Relaxed structures from a DFT study of these cases:
- an O vacancy with added F near the interface of amorphous La2O3 on amorphous SiO2
- an O vacancy near the interface of amorphous La2O3 on amorphous SiO2

They can include metastable forms and reference structures, such as a clean host or a free molecule. Learned potentials proposed many of the starting structures, and made any amorphous part.

A periodic cell (FLa36O123Si35, charge +1), relaxed in r2SCAN:
195
Lattice="11 0 0 0 11 0 0 0 26.0342" pbc="T T T"
La 4.91 10.472 0.022
Si 1.353 3.888 0.089
O 5.696 8.128 0.262
O 0.911 8.216 0.303
La 1.33 0.832 0.465
O 7.384 10.859 0.57
O 9.947 0.446 0.828
La 8.712 3.005 0.774
O 2.73 3.346 0.843
O 0.108 3.276 0.933
La 10.325 6.471 0.916
O 3.034 10.392 1.099
La 2.787 7.146 1.387
O 6.023 3.353 1.563
O 8.792 5.011 2.2
La 7.257 9.074 2.521
O 5.399 10.631 2.459
O 0.893 6.168 2.624
O 9.563 8.412 2.682
La 6.46 5.417 2.766
O 1.264 0.826 2.936
O 8.564 2.051 2.879
O 4.112 5.865 2.935
La 10.054 0.049 3.299
La 2.768 3.963 3.28
La 6.302 1.664 3.412
O 2.627 8.348 3.454
La 3.196 10.628 3.464
O 6.391 7.569 4.062
O 3.856 2.186 4.178
La 9.672 3.96 4.203
La 0.237 7.629 4.3
O 7.932 10.287 4.447
O 6.882 4.099 4.506
O 1.05 3.743 4.816
O 10.191 1.72 5.028
La 4.014 7.264 5.009
O 0.307 9.907 5.137
La 1.378 1.577 5.6
O 3.626 5.043 5.622
O 6.313 1.505 5.733
O 10.044 5.803 5.673
O 3.152 10.509 6.033
La 7.444 8.493 6.126
La 5.355 3.563 6.235
O 1.827 7.45 6.295
La 8.449 0.997 6.375
La 1.517 5.097 6.798
O 5.296 8.142 6.931
La 1.38 9.606 7.144
O 1.633 2.711 7.613
O 8.77 3.047 7.61
O 7.388 10.321 7.65
La 4.922 10.58 7.742
O 10.581 0.327 7.84
La 8.902 5.584 7.855
O 8.866 7.909 7.906
O 6.361 4.983 8.004
O 5.139 2.038 8.313
O 0.023 5.039 8.67
O 3.009 5.098 8.863
O 2.806 10.986 8.935
La 10.604 2.518 9.049
La 4.845 6.624 8.964
La 9.324 9.868 9.175
La 7.079 2.987 9.328
La 3.177 2.493 9.363
O 4.935 9.088 9.781
O 8.798 1.344 10.134
O 8.574 4.622 10.145
O 0.329 8.967 10.424
La 1.348 5.619 10.483
O 1.312 3.188 10.738
La 2.656 9.64 10.816
O 6.116 6.521 11.018
O 3.112 7.164 11.02
O 8.507 9.742 11.391
La 6.423 8.72 11.514
O 6.529 2.603 11.643
O 4.075 3.784 11.595
O 3.445 0.726 12.11
F 5.72 0 12.152
La 8.049 5.308 12.164
La 8.368 1.066 12.326
Si 5.351 3.299 12.499
O 10.652 6.224 12.598
La 10.332 8.729 12.598
La 2.065 2.574 12.813
La 4.213 6.169 12.79
O 0.026 1.453 12.863
O 1.918 5.036 13.116
O 1.633 9.476 13.065
O 8.809 3.299 13.242
O 5.935 4.619 13.226
O 8.173 7.612 13.292
Si 4.668 0.615 13.374
O 4.703 2.263 13.613
O 5.67 7.832 13.738
Si 0.553 5.603 13.795
O 9.709 10.587 14.004
Si 10.737 0.777 14.318
O 6.118 0.359 14.406
Si 2.213 10.101 14.429
O 3.704 10.734 14.365
Si 7.107 7.805 14.518
O 10.79 4.415 14.601
Si 9.472 3.439 14.696
O 0.944 6.768 14.896
O 1.184 0.289 14.953
O 10.027 1.987 15.207
O 7.32 9.189 15.336
O 3.525 6.347 15.393
O 2.388 8.869 15.476
O 7.344 6.585 15.581
O 8.335 4.117 15.66
Si 6.638 10.609 15.744
Si 2.194 7.31 15.773
O 5.659 4.724 16.152
Si 7.249 5.148 16.311
O 7.753 0.497 16.559
Si 4.25 5.383 16.569
O 5.442 10.317 16.809
O 3.113 4.275 16.905
O 2.077 7.207 17.383
O 0.951 2.907 17.701
O 4.503 6.369 17.825
Si 8.234 1.192 17.935
O 7.615 5.207 17.905
O 9.849 1.373 18.046
O 7.535 2.644 18.136
Si 2.361 3.555 18.153
Si 5.167 9.903 18.337
Si 3.363 7.398 18.381
O 3.912 8.895 18.384
O 3.373 2.405 18.652
Si 10.724 2.565 18.715
Si 8.126 3.982 18.847
O 9.747 3.855 18.88
O 6.487 9.184 18.998
O 4.777 0.222 19.2
O 7.808 0.37 19.252
O 1.949 4.605 19.326
Si 3.736 1.3 19.772
O 2.956 6.955 19.855
Si 7.56 9.954 19.949
O 0.345 2.183 20.175
O 9.006 9.257 20.215
O 2.397 0.538 20.266
O 7.613 4.105 20.382
Si 2.513 5.549 20.511
O 4.398 2.126 21.009
Si 1.07 1.031 21.069
O 3.806 4.773 21.077
O 0.306 8.244 21.173
O 0 10.838 21.179
Si 10.219 9.437 21.3
O 6.793 10.187 21.355
O 1.481 5.971 21.699
Si 4.385 3.5 21.858
Si 7.442 3.85 21.965
Si 1.319 7.52 22.214
O 2.84 8.142 22.224
O 5.864 3.862 22.355
O 1.602 1.58 22.506
O 8.017 2.406 22.473
O 9.523 9.4 22.749
O 8.118 5.034 22.819
Si 6.287 10.135 22.855
O 4.733 9.735 23.086
O 3.508 3.306 23.214
Si 3.852 8.408 23.435
O 6.377 0.59 23.564
O 0.799 7.785 23.725
O 7.141 9.07 23.723
Si 2.432 2.179 23.77
O 4.891 7.233 23.811
Si 7.557 1.69 23.867
Si 8.717 8.725 23.946
O 8.935 7.148 24.07
Si 8.268 5.681 24.294
O 8.798 0.894 24.568
O 1.351 2.985 24.702
O 0.928 10.36 24.73
O 3.329 1.295 24.791
O 3.014 8.699 24.81
O 6.982 2.733 24.931
Si 1.307 8.841 24.912
O 6.808 5.929 25.014
O 9.184 4.907 25.332
Si 5.489 6.86 25.301
O 9.155 9.34 25.376
La 4.856 3.562 25.667
Si 8.822 10.865 25.873
O 1.352 5.471 25.977
O 4.479 5.83 26.027

A periodic cell (FLa36O123Si35, charge -1), relaxed in r2SCAN:
195
Lattice="11 0 0 0 11 0 0 0 26.0342" pbc="T T T"
Si 1.356 3.909 0.045
La 4.904 10.466 0.091
O 5.718 8.113 0.261
O 1.033 8.236 0.308
La 1.318 0.883 0.477
O 7.404 10.831 0.618
O 9.976 0.419 0.823
La 8.736 3.019 0.776
O 2.723 3.359 0.805
O 0.127 3.274 0.886
La 10.331 6.511 0.882
O 3.014 10.509 1.097
La 2.828 7.027 1.407
O 6.062 3.269 1.513
O 8.788 4.98 2.178
O 5.367 10.54 2.431
O 9.486 8.282 2.509
La 7.198 8.956 2.486
O 0.899 6.153 2.562
O 8.58 2.033 2.817
La 6.444 5.316 2.764
O 1.229 0.865 2.939
O 4.085 5.682 2.903
La 2.678 3.774 3.327
La 10 10.992 3.293
La 6.317 1.549 3.38
O 2.847 8.307 3.378
La 3.132 10.634 3.505
O 3.979 2.07 3.986
O 6.378 7.434 4.02
La 9.537 3.853 4.241
La 0.065 7.493 4.235
O 7.883 10.194 4.375
O 6.905 4.017 4.503
O 0.902 3.601 4.827
O 0.215 9.751 4.931
La 3.989 7.084 4.962
O 9.999 1.584 5.059
O 3.521 4.814 5.522
O 9.849 5.795 5.585
O 6.292 1.427 5.677
La 1.144 1.409 5.793
O 1.73 7.26 5.993
La 7.448 8.453 6.082
O 2.862 10.681 6.104
La 5.314 3.463 6.218
La 8.351 0.954 6.503
La 1.384 5.022 6.727
O 5.289 8.133 6.812
La 1.202 9.275 7.085
O 8.647 3.045 7.621
O 7.302 10.207 7.62
O 1.458 2.687 7.68
O 10.565 0.224 7.829
La 8.708 5.566 7.82
O 8.961 7.915 7.833
La 4.828 10.399 7.758
O 6.199 4.903 7.99
O 5.03 1.949 8.268
O 10.817 5.065 8.523
O 2.903 9.075 8.498
O 2.842 5.246 8.676
La 4.611 6.841 9.017
La 10.512 2.615 9.147
La 9.258 9.81 9.242
La 3.149 2.889 9.308
La 6.934 2.976 9.346
O 5.169 9.24 9.861
O 8.686 1.343 10.106
O 8.43 4.646 10.16
La 1.031 5.931 10.362
O 0.19 8.755 10.444
O 1.106 3.578 10.639
O 2.605 1.06 10.747
La 2.625 9.573 10.746
O 2.978 7.042 10.841
O 5.939 6.55 11.084
O 4.033 3.735 11.504
O 8.523 9.806 11.51
O 6.479 2.607 11.677
La 6.308 8.861 11.771
La 7.799 5.34 12.183
La 8.303 1.091 12.325
La 1.955 2.494 12.459
Si 5.219 3.207 12.491
O 10.775 6.343 12.546
F 4.018 8.734 12.598
La 4.124 6.212 12.737
La 10.34 8.804 12.699
O 5.794 10.968 12.714
O 10.832 1.547 12.762
O 1.568 9.824 12.929
O 1.92 4.975 13.245
O 8.751 3.427 13.302
O 5.742 4.493 13.303
O 4.439 2.084 13.464
O 8.345 7.549 13.454
Si 4.715 0.471 13.794
Si 0.601 5.718 13.793
O 5.857 7.395 13.927
Si 2.422 10.409 14.162
O 9.825 10.681 14.188
Si 10.794 0.945 14.28
Si 7.245 7.719 14.636
O 1.388 0.627 14.741
Si 9.47 3.608 14.721
O 10.646 4.75 14.695
O 1.062 7.03 14.757
O 5.524 0.399 15.224
O 10.16 2.192 15.194
O 2.643 9.14 15.216
O 7.245 9.278 15.17
O 3.548 6.506 15.413
Si 2.306 7.61 15.628
O 8.301 4.141 15.764
O 7.593 6.723 15.898
Si 6.584 10.475 16.02
O 5.692 4.944 16.242
Si 7.307 5.232 16.447
O 7.762 0.447 16.591
Si 4.255 5.576 16.597
O 3.15 4.441 16.998
O 2.098 7.636 17.245
O 5.737 9.821 17.225
O 1.016 2.909 17.687
Si 8.303 1.12 17.948
O 4.433 6.585 17.857
O 9.912 1.339 18.009
Si 2.435 3.543 18.142
O 7.615 5.152 18.052
O 7.582 2.543 18.238
Si 3.241 7.549 18.402
O 3.468 2.353 18.51
Si 10.784 2.535 18.682
Si 5.229 9.789 18.735
O 3.848 8.975 18.809
O 9.79 3.807 18.887
Si 8.167 3.902 18.913
O 7.916 0.167 19.177
O 4.927 0.279 19.305
O 2.017 4.401 19.466
O 6.422 9.069 19.593
Si 3.821 1.364 19.74
O 2.621 6.904 19.721
O 0.364 2.118 20.144
O 2.494 0.586 20.242
Si 7.667 9.945 20.159
O 7.669 4.013 20.446
O 9.079 9.181 20.366
Si 2.497 5.521 20.523
O 4.412 2.299 20.929
Si 1.146 1.016 21.045
O 3.917 4.965 21.074
O 0.367 8.175 21.238
O 0.136 10.772 21.164
Si 10.331 9.401 21.392
O 7.108 10.541 21.553
Si 4.405 3.632 21.84
O 1.511 5.89 21.768
Si 7.461 3.801 22.023
O 2.925 8.046 22.189
Si 1.395 7.452 22.263
O 5.883 3.903 22.399
O 1.641 1.588 22.477
O 7.971 2.33 22.512
O 8.185 4.982 22.833
O 9.673 9.444 22.854
O 4.835 9.683 22.877
Si 6.368 10.184 22.915
O 3.466 3.402 23.139
Si 3.944 8.409 23.374
Si 2.45 2.235 23.734
O 7.217 9.056 23.703
O 6.316 0.569 23.764
O 4.964 7.238 23.8
O 0.918 7.771 23.767
Si 7.545 1.66 23.938
O 9.02 7.141 23.991
Si 8.79 8.72 23.967
Si 8.341 5.685 24.281
O 8.787 0.833 24.588
O 3.379 1.38 24.738
O 1.346 3.013 24.65
O 3.124 8.798 24.736
O 0.979 10.374 24.719
O 7.033 2.776 24.944
Si 1.412 8.875 24.924
O 6.902 5.984 25.003
O 9.259 4.923 25.314
Si 5.547 6.851 25.291
O 9.163 9.29 25.43
La 4.856 3.504 25.687
O 1.361 5.485 25.912
Si 8.831 10.827 25.915
O 4.551 5.793 25.985

A periodic cell (FLa36O123Si35, charge +1), relaxed in HSE06:
195
Lattice="11 0 0 0 11 0 0 0 26.0342" pbc="T T T"
Si 1.342 3.893 0.09
La 4.926 10.461 0.057
O 5.657 8.123 0.268
O 0.919 8.199 0.29
La 1.334 0.848 0.45
O 7.403 10.811 0.581
O 9.953 0.458 0.837
La 8.717 3.016 0.804
O 0.094 3.256 0.9
O 2.71 3.366 0.862
La 10.317 6.479 0.922
O 3.032 10.414 1.069
La 2.789 7.127 1.355
O 5.989 3.365 1.593
O 8.797 4.969 2.224
O 5.39 10.667 2.454
O 0.912 6.176 2.598
O 9.519 8.317 2.597
La 7.269 9.085 2.55
La 6.462 5.42 2.794
O 1.256 0.837 2.882
O 8.514 2.039 2.901
O 4.125 5.871 2.916
La 10.069 0.087 3.286
La 2.752 4.028 3.284
La 6.256 1.705 3.409
O 2.67 8.333 3.384
La 3.161 10.592 3.42
O 6.391 7.565 4.051
La 9.638 3.957 4.236
La 0.205 7.615 4.239
O 3.747 2.233 4.26
O 6.779 4.089 4.512
O 7.992 10.213 4.471
O 1.007 3.798 4.782
O 10.214 1.723 5.012
La 4.003 7.263 4.973
O 0.348 9.894 4.977
La 1.434 1.643 5.503
O 3.596 5.053 5.585
O 9.923 5.834 5.638
O 6.304 1.496 5.704
O 3.208 10.433 5.902
La 7.459 8.451 6.114
La 5.27 3.528 6.237
O 1.766 7.445 6.156
La 8.441 0.97 6.328
La 1.502 5.153 6.78
O 5.301 8.113 6.916
La 1.388 9.61 7.001
O 1.629 2.697 7.548
O 8.712 3.038 7.562
O 7.404 10.297 7.586
La 4.931 10.515 7.636
O 10.555 0.244 7.782
La 8.842 5.563 7.838
O 8.809 7.868 7.928
O 6.29 4.921 8.015
O 5.089 1.963 8.301
O 10.955 5.045 8.603
O 2.893 5.5 8.745
O 2.776 10.745 8.696
La 10.607 2.559 8.91
La 4.86 6.672 8.961
La 9.306 9.846 9.135
La 7.028 2.937 9.27
La 3.079 2.161 9.368
O 4.979 9.117 9.784
O 8.882 1.352 10.032
O 8.465 4.586 10.138
La 1.334 5.668 10.418
O 0.254 8.929 10.469
O 1.224 3.314 10.614
La 2.564 9.654 10.751
O 6.135 6.588 11.071
O 3.154 7.166 11.129
O 2.757 0.919 11.299
O 4.109 3.661 11.436
O 8.449 9.78 11.369
La 6.354 8.777 11.541
O 6.463 2.261 11.583
La 8.053 5.352 12.129
La 8.557 1.139 12.195
Si 5.347 3.139 12.34
La 1.982 2.527 12.617
O 10.638 6.261 12.599
La 10.276 8.756 12.591
F 5.074 10.743 12.55
La 4.249 6.086 12.751
O 10.981 1.435 12.99
O 5.976 4.437 13.054
O 1.903 5.021 13.065
O 1.565 9.602 13.073
O 8.811 3.338 13.227
O 8.162 7.626 13.311
O 4.601 2.157 13.489
Si 0.56 5.606 13.761
O 5.659 7.791 13.787
Si 4.787 0.617 13.889
O 9.547 10.629 14.002
Si 10.607 0.757 14.421
O 3.404 0.082 14.451
Si 7.1 7.774 14.532
Si 2.06 10.133 14.49
O 10.771 4.447 14.595
O 6.142 0.406 14.718
Si 9.459 3.467 14.688
O 0.981 6.774 14.862
O 0.933 0.118 15.156
O 9.942 2.015 15.267
O 3.541 6.309 15.382
O 2.502 8.852 15.384
O 7.326 9.149 15.379
O 7.356 6.578 15.611
O 8.317 4.124 15.657
Si 2.236 7.305 15.726
Si 6.75 10.519 15.963
O 5.667 4.723 16.157
Si 7.257 5.142 16.334
Si 4.256 5.378 16.574
O 7.874 0.373 16.736
O 3.139 4.263 16.936
O 5.488 10.269 16.93
O 2.101 7.258 17.337
O 0.985 2.88 17.744
O 4.501 6.383 17.815
O 7.627 5.179 17.926
Si 8.309 1.167 18.075
O 9.912 1.344 18.173
O 7.598 2.616 18.181
Si 2.398 3.525 18.175
Si 3.356 7.398 18.375
O 3.926 8.884 18.465
Si 5.185 9.873 18.462
O 3.416 2.366 18.639
Si 10.773 2.575 18.783
O 9.787 3.86 18.901
Si 8.166 3.975 18.876
O 6.524 9.169 19.079
O 4.8 0.203 19.291
O 7.83 0.382 19.388
O 1.988 4.555 19.362
Si 3.752 1.304 19.807
O 2.91 6.937 19.826
Si 7.599 9.937 20.029
O 0.382 2.219 20.248
O 9.051 9.246 20.231
O 2.408 0.552 20.291
O 7.662 4.101 20.408
Si 2.52 5.542 20.524
O 4.398 2.166 21.018
Si 1.093 1.039 21.115
O 3.835 4.816 21.097
O 0.351 8.26 21.173
O 0.02 10.85 21.205
Si 10.257 9.439 21.32
O 6.828 10.139 21.422
O 1.488 5.97 21.704
Si 4.403 3.535 21.871
Si 7.467 3.861 21.991
Si 1.349 7.522 22.216
O 2.874 8.127 22.22
O 5.887 3.881 22.349
O 1.643 1.567 22.543
O 8.024 2.422 22.518
O 8.132 5.051 22.839
O 9.537 9.387 22.752
Si 6.306 10.125 22.913
O 4.752 9.73 23.118
O 3.526 3.334 23.219
Si 3.87 8.399 23.443
O 6.387 0.592 23.585
O 0.823 7.794 23.715
Si 2.466 2.204 23.79
O 4.912 7.228 23.804
O 7.169 9.075 23.781
Si 7.555 1.698 23.904
Si 8.747 8.729 23.966
O 8.962 7.154 24.09
Si 8.277 5.697 24.315
O 8.795 0.902 24.596
O 1.371 3.001 24.699
O 0.962 10.357 24.735
O 3.368 1.346 24.818
O 3.026 8.678 24.809
Si 1.325 8.838 24.914
O 6.97 2.727 24.971
O 6.826 5.963 25.03
Si 5.488 6.859 25.301
O 9.172 4.915 25.358
O 9.209 9.356 25.375
La 4.838 3.55 25.711
Si 8.834 10.862 25.888
O 1.331 5.47 25.977
O 4.477 5.816 25.995

A periodic cell (FLa36O123Si35, net moment 1 μB), relaxed in HSE06:
195
Lattice="11 0 0 0 11 0 0 0 26.0342" pbc="T T T"
La 4.945 10.482 0.035
Si 1.381 3.868 0.07
O 5.655 8.132 0.256
O 0.982 8.204 0.292
La 1.338 0.846 0.478
O 7.427 10.762 0.549
O 9.979 0.4 0.845
La 8.762 3.001 0.806
O 2.748 3.33 0.835
O 0.145 3.218 0.887
La 10.367 6.48 0.902
O 3.065 10.482 1.074
La 2.86 7.133 1.387
O 6.091 3.37 1.532
O 8.877 4.916 2.246
O 5.427 10.7 2.399
O 9.411 8.192 2.489
La 7.211 9.047 2.548
O 0.986 6.253 2.582
La 6.518 5.424 2.746
O 1.245 0.758 2.931
O 8.558 2.005 2.879
O 4.153 5.767 2.901
La 2.725 3.972 3.294
O 3.046 8.387 3.331
La 10.058 10.982 3.303
La 6.282 1.716 3.362
La 3.243 10.646 3.42
O 3.821 2.151 4.103
O 6.39 7.502 4.061
La 9.529 3.822 4.29
La 10.944 7.424 4.266
O 6.844 4.096 4.451
O 7.947 10.154 4.46
O 0.933 3.761 4.766
O 0.128 9.626 4.918
La 4.009 7.141 4.958
O 10.194 1.58 5.052
La 1.421 1.569 5.539
O 3.546 4.909 5.546
O 6.407 1.555 5.629
O 9.774 5.782 5.622
O 1.705 7.291 5.975
La 7.402 8.437 6.143
O 2.913 10.686 6.084
La 5.334 3.524 6.209
La 8.421 0.883 6.377
La 1.44 5.083 6.745
O 5.245 8.155 6.891
La 1.245 9.379 6.992
O 1.612 2.674 7.56
O 8.749 2.962 7.58
O 7.286 10.268 7.606
La 8.742 5.538 7.845
La 4.82 10.427 7.81
O 10.559 0.124 7.893
O 6.33 4.783 7.932
O 8.827 7.873 7.913
O 5.051 1.937 8.272
O 10.876 5.03 8.546
O 2.868 9.059 8.587
O 2.855 5.25 8.751
La 10.63 2.473 8.933
La 4.501 7.002 9.073
La 9.193 9.802 9.244
La 3.202 2.868 9.287
La 7.03 2.903 9.26
O 5.175 9.334 9.896
O 8.866 1.363 10.079
O 8.36 4.659 10.152
La 1.069 5.759 10.422
O 1.131 3.444 10.604
O 0.067 8.857 10.573
O 2.642 1.018 10.787
La 2.431 9.586 10.804
O 2.936 7.073 10.915
O 5.916 6.752 11.144
O 4.083 3.739 11.452
O 8.377 9.88 11.511
O 6.478 2.428 11.619
La 6.223 8.936 11.801
La 7.905 5.408 12.138
La 8.541 1.219 12.257
La 2.008 2.466 12.443
Si 5.316 3.244 12.381
O 10.611 6.269 12.592
F 3.959 8.92 12.577
La 4.143 6.269 12.746
La 10.172 8.793 12.704
O 10.983 1.542 13.021
O 5.867 4.557 13.118
O 1.852 4.996 13.095
O 1.369 9.746 13.095
O 8.77 3.449 13.284
O 8.174 7.588 13.408
O 4.579 2.2 13.462
Si 4.8 0.616 13.765
Si 0.528 5.632 13.771
O 5.71 7.591 14.022
O 9.535 10.751 14.064
O 3.356 0.164 14.312
Si 10.621 0.862 14.459
Si 2.019 10.22 14.466
O 6.114 0.41 14.702
Si 9.43 3.557 14.741
O 10.7 4.579 14.695
Si 7.157 7.725 14.668
O 0.969 6.861 14.818
O 0.947 0.228 15.201
O 9.95 2.113 15.303
O 3.49 6.37 15.396
O 2.473 8.937 15.353
O 7.363 9.182 15.385
Si 2.204 7.391 15.709
O 8.277 4.123 15.752
O 7.53 6.644 15.826
Si 6.741 10.538 15.946
O 5.678 4.841 16.187
Si 7.272 5.184 16.435
Si 4.246 5.465 16.572
O 7.853 0.416 16.717
O 5.492 10.259 16.928
O 3.158 4.327 16.959
O 2.066 7.366 17.327
O 0.995 2.928 17.743
O 4.473 6.477 17.811
O 7.6 5.172 18.034
Si 8.327 1.171 18.058
O 9.931 1.362 18.14
O 7.599 2.603 18.226
Si 2.422 3.547 18.168
Si 3.315 7.47 18.373
O 3.903 8.948 18.516
Si 5.198 9.892 18.466
O 3.43 2.361 18.586
Si 10.789 2.582 18.773
O 9.79 3.853 18.939
Si 8.168 3.952 18.93
O 6.527 9.165 19.084
O 4.859 0.243 19.287
O 7.893 0.347 19.363
O 2.037 4.528 19.405
Si 3.784 1.33 19.776
O 2.862 6.959 19.808
Si 7.632 9.916 20.013
O 0.403 2.197 20.229
O 9.076 9.204 20.216
O 2.453 0.559 20.267
O 7.661 4.062 20.457
Si 2.556 5.557 20.532
O 4.41 2.224 20.973
Si 1.127 1.02 21.086
O 3.905 4.885 21.105
O 0.371 8.226 21.172
O 0.066 10.816 21.152
Si 10.288 9.416 21.296
O 6.886 10.151 21.414
O 1.527 5.956 21.727
Si 4.417 3.567 21.866
Si 7.475 3.822 22.033
Si 1.378 7.511 22.224
O 2.901 8.121 22.21
O 5.896 3.855 22.402
O 1.66 1.536 22.524
O 8.042 2.379 22.528
O 9.575 9.397 22.732
O 8.155 5.012 22.861
Si 6.353 10.094 22.899
O 4.796 9.706 23.072
O 3.5 3.349 23.18
Si 3.902 8.396 23.428
O 6.428 0.544 23.607
O 0.862 7.804 23.72
O 7.211 9.022 23.744
Si 2.483 2.187 23.767
O 4.929 7.214 23.795
Si 7.591 1.656 23.92
Si 8.796 8.704 23.936
O 9.033 7.13 24.027
Si 8.32 5.697 24.314
O 8.841 0.87 24.598
O 1.385 2.971 24.681
O 0.992 10.367 24.737
O 3.416 1.343 24.775
O 3.069 8.711 24.791
Si 1.369 8.852 24.917
O 7.004 2.694 24.971
O 6.882 6.01 25.026
Si 5.517 6.863 25.293
O 9.251 9.319 25.348
O 9.203 4.917 25.365
La 4.871 3.536 25.703
Si 8.868 10.817 25.885
O 1.369 5.442 25.959
O 4.529 5.801 25.988

A periodic cell (FLa36O123Si35, charge -1), relaxed in HSE06:
195
Lattice="11 0 0 0 11 0 0 0 26.0342" pbc="T T T"
La 4.923 10.493 0.041
Si 1.372 3.874 0.068
O 5.639 8.134 0.248
O 0.977 8.215 0.285
La 1.316 0.849 0.486
O 7.411 10.761 0.549
O 9.963 0.399 0.85
La 8.749 3.019 0.825
O 2.736 3.336 0.839
O 0.134 3.212 0.871
La 10.353 6.499 0.916
O 3.039 10.483 1.062
La 2.851 7.144 1.391
O 6.088 3.39 1.537
O 8.872 4.921 2.262
O 5.407 10.722 2.385
O 9.375 8.18 2.481
O 0.976 6.27 2.58
La 7.181 9.06 2.552
La 6.508 5.446 2.763
O 1.213 0.754 2.931
O 8.537 2.021 2.879
O 4.141 5.776 2.885
La 2.714 3.987 3.309
O 3.049 8.398 3.32
La 10.02 10.986 3.313
La 6.261 1.729 3.378
La 3.224 10.662 3.43
O 3.821 2.165 4.085
O 6.36 7.516 4.058
La 9.482 3.827 4.33
La 10.907 7.399 4.287
O 7.899 10.175 4.448
O 6.829 4.129 4.468
O 0.91 3.787 4.779
O 0.019 9.598 4.921
O 10.16 1.585 5.05
La 3.988 7.164 4.965
La 1.382 1.584 5.548
O 3.559 4.91 5.523
O 6.422 1.612 5.627
O 9.678 5.817 5.608
O 1.68 7.292 5.988
O 2.843 10.677 5.959
La 7.399 8.435 6.146
La 5.337 3.554 6.246
La 8.41 0.889 6.415
La 1.488 5.068 6.782
O 5.228 8.132 6.88
La 1.183 9.405 6.982
O 1.578 2.648 7.569
O 8.734 2.998 7.571
O 7.275 10.249 7.597
La 4.79 10.368 7.841
O 10.508 0.155 7.876
La 8.772 5.563 7.881
O 8.831 7.884 7.914
O 6.27 4.902 7.995
O 5.079 1.947 8.258
O 10.909 5.033 8.548
O 2.777 9.393 8.562
O 2.939 5.135 8.686
La 10.611 2.48 8.982
La 4.686 6.769 9.091
La 3.192 2.787 9.302
La 7.034 2.927 9.276
La 9.185 9.803 9.268
O 5.173 9.176 9.849
O 8.817 1.361 10.088
O 8.414 4.668 10.136
La 1.099 5.694 10.464
O 0.053 8.86 10.548
O 1.156 3.394 10.613
O 2.654 0.973 10.8
O 2.963 6.978 10.802
La 2.445 9.543 10.807
O 5.942 6.633 11.137
O 4.094 3.751 11.421
O 8.361 9.858 11.51
O 6.566 2.621 11.589
La 6.199 8.927 11.808
La 7.854 5.358 12.148
La 8.458 1.19 12.291
Si 5.31 3.254 12.386
La 2.088 2.372 12.487
O 10.671 6.271 12.581
F 3.903 8.695 12.557
La 4.13 6.229 12.743
La 10.174 8.78 12.7
O 10.973 1.565 12.971
O 1.878 4.968 13.113
O 1.359 9.702 13.067
O 5.81 4.557 13.187
O 4.618 2.125 13.348
O 8.766 3.433 13.303
O 8.206 7.541 13.423
Si 4.974 0.472 13.53
Si 0.56 5.628 13.776
O 5.736 7.533 13.997
O 3.413 0.132 14.102
O 9.574 10.752 14.053
Si 10.66 0.877 14.413
Si 2.093 10.239 14.382
Si 9.448 3.558 14.745
O 10.707 4.593 14.698
Si 7.167 7.726 14.661
O 6.043 0.538 14.838
O 1.005 6.86 14.819
O 1.027 0.28 15.109
O 9.989 2.115 15.293
O 2.503 8.965 15.323
O 7.323 9.222 15.303
O 3.517 6.39 15.411
Si 2.236 7.427 15.693
O 8.306 4.149 15.763
O 7.537 6.683 15.865
Si 6.704 10.566 15.932
O 5.7 4.862 16.223
Si 7.297 5.207 16.447
Si 4.265 5.485 16.585
O 7.864 0.365 16.744
O 3.173 4.347 16.978
O 5.518 10.172 16.966
O 2.083 7.416 17.315
O 1.014 2.915 17.737
O 4.474 6.495 17.834
O 7.63 5.175 18.049
Si 8.34 1.154 18.051
O 9.947 1.348 18.133
O 7.624 2.596 18.215
Si 2.436 3.543 18.166
Si 3.31 7.484 18.383
Si 5.214 9.875 18.502
O 3.447 2.36 18.587
O 3.906 8.95 18.599
Si 10.805 2.567 18.762
O 9.813 3.841 18.939
Si 8.191 3.941 18.925
O 6.531 9.157 19.159
O 4.886 0.249 19.296
O 7.916 0.358 19.379
O 2.032 4.502 19.418
Si 3.804 1.331 19.775
O 2.817 6.946 19.798
Si 7.646 9.937 20.04
O 0.416 2.181 20.222
O 9.084 9.21 20.237
O 2.475 0.557 20.272
O 7.687 4.044 20.456
Si 2.543 5.546 20.532
O 4.419 2.232 20.975
Si 1.146 1.016 21.086
O 3.902 4.893 21.106
O 0.363 8.213 21.179
O 0.093 10.806 21.166
Si 10.297 9.417 21.312
O 6.927 10.217 21.448
O 1.521 5.943 21.736
Si 4.422 3.576 21.864
Si 7.482 3.817 22.031
Si 1.375 7.501 22.225
O 2.895 8.116 22.2
O 5.902 3.873 22.39
O 1.673 1.542 22.522
O 8.027 2.368 22.537
O 9.585 9.407 22.748
O 8.167 5.001 22.865
Si 6.349 10.115 22.911
O 4.793 9.712 23.038
O 3.511 3.354 23.181
Si 3.898 8.406 23.413
O 6.398 0.555 23.644
O 0.863 7.802 23.721
O 7.204 9.036 23.749
Si 2.489 2.196 23.769
O 4.925 7.227 23.782
Si 7.576 1.661 23.936
Si 8.787 8.711 23.939
O 9.017 7.136 24.011
Si 8.312 5.702 24.313
O 8.826 0.864 24.601
O 1.389 2.984 24.673
O 0.979 10.374 24.727
O 3.415 1.351 24.78
O 3.066 8.731 24.773
Si 1.365 8.862 24.911
O 7.002 2.711 24.98
O 6.867 6.015 25.012
Si 5.503 6.869 25.282
O 9.192 4.938 25.377
O 9.239 9.317 25.357
La 4.862 3.543 25.723
Si 8.853 10.816 25.892
O 1.354 5.447 25.961
O 4.509 5.808 25.965
